Computed values

Compound; Space group; Functional; Remark; Result
NbO₂; P2₁/c; r2SCAN + spin-orbit coupling; The undoped crystal's own electrons and holes change the coefficient by 10 μV/K or more up to 10¹⁹ per cm³ at 600 K and up to 10²⁰ at 900 K, and the second set's often at heavier doping and lower temperature too. Those values, of which some even have their sign reversed, hang on the gap, and on giving electrons and holes the same relaxation time. r2SCAN usually makes a gap too narrow. HSE06 gives these bands a gap of 1.16 eV; "undoped Seebeck coefficient (300 K) -432 μV/K; undoped Seebeck coefficient (600 K) -288 μV/K; undoped Seebeck coefficient (900 K) -240 μV/K"
ZrOTe; P4/nmm; HSE06 + spin-orbit coupling; -; "undoped Seebeck coefficient (600 K) 406 μV/K; undoped Seebeck coefficient (900 K) 310 μV/K"
Li₂Sb; P6̄2c; r2SCAN + spin-orbit coupling; The undoped crystal's own electrons and holes change the coefficient by 10 μV/K or more up to 10²¹ per cm³ at 300 K, up to 10²¹ at 600 K and up to 10²¹ at 900 K, and the second set's often at heavier doping and lower temperature too. Those values, of which some even have their sign reversed, hang on the overlap, and on giving electrons and holes the same relaxation time. r2SCAN can close a real gap. HSE06 gives these bands no gap; "undoped Seebeck coefficient (300 K) 9 μV/K; undoped Seebeck coefficient (600 K) 0 μV/K; undoped Seebeck coefficient (900 K) -11 μV/K"
OsSbSe; P21/c; r2SCAN + spin-orbit coupling; The undoped crystal's own electrons and holes change the coefficient by 10 μV/K or more up to 10¹⁸ per cm³ at 900 K, and the second set's often at heavier doping and lower temperature too. Those values hang on the gap, and on giving electrons and holes the same relaxation time. r2SCAN usually makes a gap too narrow. HSE06 gives these bands a gap of 1.63 eV; "undoped Seebeck coefficient (best conducting, 600 K) 285 μV/K; undoped Seebeck coefficient (best conducting, 900 K) 134 μV/K; undoped Seebeck coefficient (second, 600 K) 100 μV/K; undoped Seebeck coefficient (second, 900 K) 3 μV/K; undoped Seebeck coefficient (third, 600 K) -14 μV/K; undoped Seebeck coefficient (third, 900 K) 43 μV/K"
HoAgTe2; P-421m; r2SCAN + spin-orbit coupling; The undoped crystal's own electrons and holes change the coefficient by 10 μV/K or more up to 10¹⁸ per cm³ at 900 K, and the second set's often at heavier doping and lower temperature too. Those values hang on the gap, and on giving electrons and holes the same relaxation time. r2SCAN usually makes a gap too narrow. In the DFT code and without spin-orbit coupling, HSE06 gives these bands a gap of 1.42 eV; "undoped Seebeck coefficient (600 K) 127 μV/K; undoped Seebeck coefficient (900 K) 64 μV/K"
Ba₂AuAs; Fm3̄m; r2SCAN + spin-orbit coupling; The undoped crystal's own electrons and holes change the coefficient by 10 μV/K or more up to 10¹⁸ per cm³ at 600 K and up to 10¹⁹ at 900 K, and the second set's often at heavier doping and lower temperature too. Those values hang on the gap, and on giving electrons and holes the same relaxation time. r2SCAN usually makes a gap too narrow. HSE06 gives these bands a gap of 0.86 eV; "undoped Seebeck coefficient (600 K) -237 μV/K; undoped Seebeck coefficient (900 K) -149 μV/K"
CdZnO₂; Pmn2₁; r2SCAN + spin-orbit coupling; The undoped crystal's own electrons and holes change the coefficient by 10 μV/K or more up to 10¹⁹ per cm³ at 600 K and up to 10²⁰ at 900 K, and the second set's often at heavier doping and lower temperature too. Those values, of which some even have their sign reversed, hang on the gap, and on giving electrons and holes the same relaxation time. r2SCAN usually makes a gap too narrow. HSE06 gives these bands a gap of 1.47 eV; "undoped Seebeck coefficient (c, 300 K) -523 μV/K; undoped Seebeck coefficient (c, 600 K) -246 μV/K; undoped Seebeck coefficient (c, 900 K) -164 μV/K"
Te2Se; P63mc; r2SCAN + spin-orbit coupling; The undoped crystal's own electrons and holes change the coefficient by 10 μV/K or more up to 10¹⁹ per cm³ at 600 K and up to 10²⁰ at 900 K, and the second set's often at heavier doping and lower temperature too. Those values, of which some even have their sign reversed, hang on the gap, and on giving electrons and holes the same relaxation time. r2SCAN usually makes a gap too narrow. HSE06 gives these bands a gap of 0.41 eV; "undoped Seebeck coefficient (a, 300 K) -147 μV/K; undoped Seebeck coefficient (a, 600 K) -95 μV/K; undoped Seebeck coefficient (a, 900 K) -75 μV/K; undoped Seebeck coefficient (c, 300 K) 233 μV/K; undoped Seebeck coefficient (c, 600 K) 160 μV/K; undoped Seebeck coefficient (c, 900 K) 116 μV/K"
SnGeS₂; Pmc2₁; r2SCAN + spin-orbit coupling; The undoped crystal's own electrons and holes change the coefficient by 10 μV/K or more up to 10¹⁸ per cm³ at 900 K, and the second set's often at heavier doping and lower temperature too. Those values hang on the gap, and on giving electrons and holes the same relaxation time. r2SCAN usually makes a gap too narrow. HSE06 gives these bands a gap of 1.28 eV; "undoped Seebeck coefficient (600 K) -200 μV/K; undoped Seebeck coefficient (900 K) -211 μV/K"
Cu₂ZrTeSeS; C2/m; r2SCAN + spin-orbit coupling; The undoped crystal's own electrons and holes change the coefficient by 10 μV/K or more up to 10¹⁹ per cm³ at 600 K and up to 10¹⁹ at 900 K, and the second set's often at heavier doping and lower temperature too. Those values hang on the gap, and on giving electrons and holes the same relaxation time. r2SCAN usually makes a gap too narrow. HSE06 gives these bands a gap of 0.70 eV; "undoped Seebeck coefficient (300 K) 276 μV/K; undoped Seebeck coefficient (600 K) 163 μV/K; undoped Seebeck coefficient (900 K) 123 μV/K"
BeSiP₂; I4̄2d; HSE06 + spin-orbit coupling; -; undoped Seebeck coefficient (900 K) -110 μV/K
Ag2CuAsO4; P1; r2SCAN + spin-orbit coupling; The undoped crystal's own electrons and holes change the coefficient by 10 μV/K or more up to 10¹⁸ per cm³ at 300 K, up to 10²⁰ at 600 K and up to 10²¹ at 900 K, and the second set's often at heavier doping and lower temperature too. Those values, of which some even have their sign reversed, hang on the gap, and on giving electrons and holes the same relaxation time. r2SCAN usually makes a gap too narrow. HSE06 gives these bands a gap of 1.07 eV; "undoped Seebeck coefficient (third, 300 K) -359 μV/K; undoped Seebeck coefficient (third, 600 K) -278 μV/K; undoped Seebeck coefficient (third, 900 K) -234 μV/K"
NaCd₄P₃; R3̄m; HSE06 + spin-orbit coupling; -; "undoped Seebeck coefficient (a, 600 K) -403 μV/K; undoped Seebeck coefficient (a, 900 K) -280 μV/K; undoped Seebeck coefficient (c, 600 K) -401 μV/K; undoped Seebeck coefficient (c, 900 K) -226 μV/K"
rocksalt PbTe; Fm3̄m; HSE06 + spin-orbit coupling; -; "undoped Seebeck coefficient (300 K) -46 μV/K; undoped Seebeck coefficient (600 K) -34 μV/K; undoped Seebeck coefficient (900 K) -14 μV/K"
LiSr₂Si₃; Fddd; r2SCAN + spin-orbit coupling; The undoped crystal's own electrons and holes change the coefficient by 10 μV/K or more up to 10²⁰ per cm³ at 300 K, up to 10²⁰ at 600 K and up to 10²¹ at 900 K, and the second set's often at heavier doping and lower temperature too. Those values, of which some even have their sign reversed, hang on the gap, and on giving electrons and holes the same relaxation time. r2SCAN usually makes a gap too narrow. HSE06 gives these bands no gap; "undoped Seebeck coefficient (a, 300 K) -145 μV/K; undoped Seebeck coefficient (a, 600 K) -146 μV/K; undoped Seebeck coefficient (a, 900 K) -140 μV/K; undoped Seebeck coefficient (b, 300 K) 77 μV/K; undoped Seebeck coefficient (b, 600 K) 0 μV/K; undoped Seebeck coefficient (b, 900 K) -42 μV/K"
BaAg2ZrS4; I222; r2SCAN + spin-orbit coupling; -; "undoped Seebeck coefficient (600 K) 335 μV/K; undoped Seebeck coefficient (900 K) 302 μV/K"